DFT results

Hg3CdSeTe3 (P4/mmm, #123) by PBEsol+D3(BJ) (remark: doubtful: it includes the strain energy of another functional's geometry) => formation enthalpy -0.1 eV atom⁻¹
PbAgCa2 (Amm2, #38) by revPBE+D3(BJ) => density of states within about 0.2 eV of the Fermi energy 0.454 states/eV per atom, average band velocity magnitude at EF 4.429 10⁵ m/s
Pb3Sn3Si2 (P3m1, #156), -1% strain applied along the [1-100] axis by HSE06 hybrid DFT (remark: doubtful: the step to a band edge, which was taken from another method's bands, may not hold here) => calculated energy band gap 0.0 eV
B5Al3N8 (P3m1, #156) by r2SCAN meta-GGA => effective mass of electrons 0.56 m0
SnSSe, two-dimensional crystal, constrained to the WSSe lattice by HSEsol (remark: doubtful: this k-mesh is coarse for a metal) => work function 5.6 eV
GaLiBa2O4 (P4/mmm, #123) by SevenNet-0 (machine-learned potential) => formation enthalpy -2.1 eV atom⁻¹
ScMg4Na (F-43m, #216), -1.2% strain applied along the [111] axis by DFT (PBEsol) => V/N 24 A^3/atom
GaAl2P3 (Cc, #9), under biaxial strain of +3% in the (001) plane, other dimensions fixed by GFN1-xTB (tight binding) => strain energy Es 19.26 meV atom⁻¹, ⟨σ∥⟩ (tension positive) 4.419 GPa
BiSbTe3 (P2/m, #10), +1% strain applied along the [010] axis by PBE+D3 (remark: doubtful) => strain energy Es 0.550 meV atom⁻¹
InBi2Sb3Se9, two-dimensional crystal by HSE06@PBE (remark: doubtful) => conduction band minimum below the vacuum level 4.5 eV
CoAg (R-3m, #166) by DFT (PBEsol) => net spin moment 0.9 μB per atom
GeSi5N8 (Pm, #6), -3% (001) biaxial strain by DFT (PBEsol) => effective mass of electrons 0.79 m0